DFT results

Calculations on rhombohedral In₂Sc₂SeTe₃ (#160) with r²SCAN yield a net magnetic moment μ of 0.00 μ_B/atom.

Calculations on monoclinic Cu₁₁GeS₁₅Zn₃ (#8) with r²SCAN yield a net magnetic moment μ of 0.00 μ_B/atom.

Calculations on BeV2O6 (C2) with r2SCAN+U yield a net magnetic moment μ of 0.00 μ_B/atom.

With r²SCAN, we obtain for demicheleite-(I) (bismuth sulfide iodide) a net magnetic moment μ of 0.00 μ_B/atom.

Calculations on trigonal Ca₂P₅Th₄ (#164) with r²SCAN yield a net magnetic moment μ of 0.00 μ_B/atom.

Calculations on monoclinic BaBi₃Cu₃LaSbTh (#9) with r2SCAN+rVV10 yield a net magnetic moment μ of 0.00 μ_B/atom.

Calculations on hexagonal Au₅K (#191) with r²SCAN yield a net magnetic moment μ of 0.00 μ_B/atom.

With r²SCAN, we obtain for Nd2SmGa5O12 (I41/acd) (remark: 4f moments left out) a net magnetic moment μ of 0.00 μ_B/atom.